Se41Ge23Sb18Te18 glass
functional: r²SCAN+rVV10
remark: a learned potential made the glass; this method failed its lab check; its conductivities tend to be low
Allen-Feldman thermal conductivity (100 K): 0.142 W/(m K)
Allen-Feldman thermal conductivity (150 K): 0.150 W/(m K)
Allen-Feldman thermal conductivity (200 K): 0.153 W/(m K)
Allen-Feldman thermal conductivity (250 K): 0.154 W/(m K)
Allen-Feldman thermal conductivity (400 K): 0.156 W/(m K)
Allen-Feldman thermal conductivity (500 K): 0.156 W/(m K)

Al0.7Ba0.24B0.06O0.57N0.54 glass
functional: r²SCAN with HSE06's shift
remark: a learned potential made the glass
calculated Tauc gap: 3.651 eV
refractive index at 633 nm: 1.918